Calculated properties

At the HSE level, Mo on B's site in zinc-blende BP (space group F-43m) (neutral, 1 unpaired electron) (remark: rough, as its electronic state depends on the k-points; the force constants are rough) shows a stretching force constant between Mo and P (the 4 nearest P) of 18.3 eV/Å².